DFT results

formula  system  functional  remark  result
lone strontium atom on a free-standing one-layer 1H-TaS$_2$ membrane with one vacant S column (two S atoms missing)  at its final position after adsorption  rev-vdW-DF2  -  q$_{Bader}$(Sr) 1.47 e; Hirshfeld atomic spin moment, Sr 0.04 μB; M$_{tot}$ 0.96 μB; minimum Sr–S distance 2.95 Å; minimum Sr–Ta distance 3.36 Å
one Sr atom on free-standing graphene with a four-atom vacancy (one C plus its three nearest neighbours removed) whose 6 rim atoms each carry one H  at its final position after adsorption  r²SCAN+rVV10  -  q$_{Bader}$(Sr) 1.56 e; Hirshfeld atomic spin moment, Sr 0.00 μB; M$_{tot}$ 0 μB; minimum Sr–C distance 2.60 Å
antiferrodistortive SrTiO$_3$  Ti vacancy complexed with a H interstitial, charge -3, atom: Sr with 12 O at 2.55 to 3.01 Å, 3.2 Å from the defect  r2SCAN  -  ground-state Bader charge of Sr 1.62 e; Sr Bader charge variation ΔQ with respect to the perfect lattice -0.01 e
single Sr atom on freestanding monolayer 1H-MoS$_2$ with one Mo and three adjacent S atoms removed from the upper face  adatom arriving from the upper side, at its relaxed position  r²SCAN+rVV10  -  q$_{Bader}$(Sr) 1.56 e; Hirshfeld atomic spin moment, Sr 0.00 μB; M$_{tot}$ 0 μB; minimum Sr–S distance 3.02 Å; minimum Sr–Mo distance 3.26 Å
extra Sr atom in organosilicate low-k glass (SiCOH) with one methyl group bonded to each Si  for q = +1, averaged over cells with only the lowest-energy site of each counted  r2SCAN  the glass is a bond-switching model  q$_{Bader}$(Sr) 1.35 e; M$_{tot}$ 1 μB
additional Sr atom in organosilicate glass (SiCOH) with a 25% fraction of CH$_2$ bridging groups  for q = +1, averaged over cells with only the lowest-energy site of each counted  r2SCAN  the glass is a bond-switching model  q$_{Bader}$(Sr) 1.24 e; M$_{tot}$ 1 μB
Sr interstitial in a-Al$_2$O$_3$  q = +2 e, averaged over the simulation cells  r2SCAN  a learned potential made the glass  Sr Bader charge, transition-state configuration of migration 1.57 e; transition-state total magnetic moment for migration 0 μB; first-neighbor distance of Sr at the saddle point for migration 2.22 Å; network deformation energy of the glass in the activated state of the diffusion hop 4.67 eV
Sr interstitial in a-InGaZnO$_4$  q = +2 e, averaged over the simulation cells  r2SCAN  a learned potential made the glass  Bader atomic charge of Sr at the migration starting point 1.63 e; total magnetic moment in the initial state of migration 0 μB; nearest-neighbour distance of Sr in the initial state of migration 2.39 Å; host strain energy at the start of the migration path 2.66 eV